DFT results

Within r²SCAN0, substitutional N on the O site in BaP<sub>2</sub>O<sub>4</sub>H<sub>4</sub> (space group Ccce, no. 68) (1-in-16 replacement) is found to have a computed energy gap between occupied and unoccupied states of 3.928 eV, a total spin moment per cell of 1 μB and a maximum atom-resolved spin moment of 0.570 μB. Within DFT-PBEsol, substitutional Sb on the P site in In<sub>4</sub>NPAs<sub>2</sub> (space group Pmm2, no. 25) (1-in-4 replacement) is found to have a computed energy gap between occupied and unoccupied states of 0.000 eV. Within evGW@r²SCAN, substitutional Ru on the Zr site in reidite (ZrSiO<sub>4</sub>) (1-in-4 replacement) is found to have a computed energy gap between occupied and unoccupied states of 2.483 eV. Sb substituting for Pb in CsKMgPb (space group Pm) (1 in 12) was studied in DFT (LDA), where its computed energy gap between occupied and unoccupied states equals 0.000 eV.